a-InGaZnO4 at a low density of 5.53 g/cm³, O atom (bonded to 1 In, 1 Ga and 1 Zn; 2.40 Å from the defect) at an O vacancy holding one H (charge -1; as H on metal; the missing O was bonded to 3 In and 1 Ga; nearest metals Ga at 2.0 Å, In at 2.2 Å, In at 2.3 Å, In at 2.7 Å and In at 3.0 Å) by HSE06 on r²SCAN geometries (remark: such values missed their lab check; a learned potential made the glass; metals trap two of the electrons, and in HSE06 such forms are almost never as stable as charge +1) -> NQCC C_Q for ¹⁷O 3.96 MHz